{"formula": "bare Ru(0001)", "case": "dicarbonyl(cyclopentadienyl)cobalt adsorbed, 1.01 nm² cell", "xc": "RPBE//r2SCAN+rVV10", "remark": "not checked against measurements", "adsorption energy of the intact molecule, negative when bound [eV]": -1.30}
{"formula": "clean W(110)", "case": "dichlorobis(cyclopentadienyl)hafnium adsorbed on a full inhibitor layer of acetic acid (bound by AcOH → C2H3O2* + ½ H2; 7.4 per nm²), less one molecule per cell,, supercell area of 1.48 nm²", "xc": "optB88-vdW//r2SCAN+rVV10", "remark": "not checked against measurements", "adsorption energy of the intact molecule, negative when bound [eV]": -0.56}
{"formula": "NH-covered TiN(111) with one group on every site that the next nitrogen layer would occupy", "case": "bis(ethylcyclopentadienyl)ruthenium adsorbed, supercell area of 0.93 nm²", "xc": "r2SCAN+rVV10", "remark": "not checked against measurements", "adsorption energy of the intact molecule, negative when bound [eV]": -1.01}
{"formula": "amorphous SiO2 with 4.1 OH per nm²", "case": "bis(ethylcyclopentadienyl)ruthenium adsorbed on a full inhibitor layer of benzotriazole (bound by benzotriazole + OH* → C6H4N3* + H2O; 2.1 per nm²), less one molecule per cell,, 1.45 nm² cell", "xc": "optB88-vdW//r2SCAN+rVV10", "remark": "not checked against measurements; a better pose may have been missed; one patch of a glass that a learned potential made; the reference layer relaxed to a lower form; the slab has a lower form", "adsorption energy of the intact molecule, negative when bound [eV]": -1.16}
{"formula": "amorphous Si3N4, surface groups: 4.3 NH2/nm² + 4.3 NH/nm²", "case": "methoxo(methyl)bis(methylcyclopentadienyl)hafnium adsorbed on a full inhibitor layer of acetylacetone (enol) (bound by Hacac + NH2* → C5H7O2* + NH3; 3.4 per nm²), less one molecule per cell,, supercell area of 1.16 nm²", "xc": "ωB97M-V//r2SCAN+rVV10", "remark": "not checked against measurements; one patch of a glass that a learned potential made; the slab has a lower form", "adsorption energy of the intact molecule, negative when bound [eV]": -1.09}
{"formula": "a-Al2O3 surface covered with fluorine at 7.2 atoms/nm²", "case": "MoOCl4 adsorbed, supercell area of 1.11 nm²", "xc": "r2SCAN+rVV10", "remark": "not checked against measurements; includes a rearrangement of the surface; one patch of a glass that a learned potential made; the slab has a lower form", "adsorption energy of the intact molecule, negative when bound [eV]": -1.26}